First-principles data

| Crystal | Method | d(ad–Rh), shortest, most stable site [Å] | h$_{ad}$ at the global-minimum site (zero at the clean surface's outermost atom) [Å] | Bader charge at the most stable site [e] | Absolute value of the Hirshfeld-projected spin moment on the adatom, most stable site [Bohr magnetons] | ΔE(hcp − fcc) [eV] |
|---|---|---|---|---|---|---|
| Ni_1 on Rh(111) | PBEsol | 2.38 | 1.82 | 0.18 | 0.30 | 0.007 |